Ag2 Hf1 in P6/mmm by optB86b-vdW → mean density of states in a window of roughly ±0.2 eV centred on EF 0.619 states/eV per atom, Fermi-surface average of vF 5.237 10⁵ m/s
B4 Mo1 Si1 in Immm, at the lattice parameters of MoAlB4 by DFT (LDA) → mean density of states in a window of roughly ±0.2 eV centred on EF 0.260 states/eV per atom
Ag1 Fe2 Ni3 in P4/mmm by MS-PBEl → mean density of states in a window of roughly ±0.2 eV centred on EF 0.720 states/eV per atom, spin polarization P close to the Fermi level -60.47 %, largest local magnetic moment (spin contribution) 2.818 Bohr magnetons
Al2 As1 Bi4 Ga3 in Imm2 by DFT-PBEsol → mean density of states in a window of roughly ±0.2 eV centred on EF 0.070 states/eV per atom, isotropic shear modulus μ (Hill approximation) 23.13 GPa, polycrystalline Young's modulus (Hill) 59.49 GPa, Poisson's ratio (Hill) 0.286, speed of sound (longitudinal, polycrystalline) 3.437 km/s, polycrystalline shear wave velocity 1.882 km/s